SnGe5 [P21/m], (001) surface, 10.1 Å film, hydrogen-capped / rev-vdW-DF2 / WF 4.62 eV